crystal & space group & system & method & remark & formation enthalpy [eV] \\
\hline
L21 AlCu$_2$Sc & - & neutral copper-on-aluminum antisite defect, 32-atom cell, μ$_i$ = μ$_i$(pure element) & HSE06 & doubtful: it includes the strain energy of another functional's geometry & 1.44 \\
tetragonal AgAlAu$_{14}$ & P4/mmm, #123 & neutral aluminum-on-gold antisite defect (site 3 of 5), 32-atom cell, μ$_i$ = μ$_i$(pure element) & SevenNet-l3i5 (machine-learned potential) & - & -0.91 \\
MgTi2Pd4Zn & R-3m & neutral Pd-on-Mg antisite, 32-atom cell, from the pure elements & LDA & doubtful: it includes the strain energy of another functional's geometry & 0.49 \\
rhombohedral Fe$_3$Ni$_4$Pt & R$\bar{3}$m, #166 & neutral nickel-on-iron antisite defect, 32-atom cell, μ$_i$ = μ$_i$(pure element) & PBEsol & - & -0.15 \\